Computed values

Task: estimate the HSE06 result for MgNi3S4 [P-43m] (in the MnNi3S4 lattice).
Answer: calculated bandgap 0.00 eV

Q: What does PBEsol give for In2NBi [P4/nmm] (remark: without LO-TO splitting)?
A: The top zone-centre optical mode is 437 cm^-1.

Q: What does RPA@r2SCAN give for ZnSiO3 [Pm-3m]?
A: The formation enthalpy is -2.01 eV atom⁻¹.
In experiments on ZnSiO3 (phase not stated), the formation enthalpy is -1260 kJ/mol, or -2.612 eV/atom (298 K).

Task: estimate the PBEsol result for infinite-layer CaCuO2 (+1.6% (110) biaxial strain, out-of-plane dimension fixed).
Answer: electron-phonon resistivity at 300 K 7.5 uOhm cm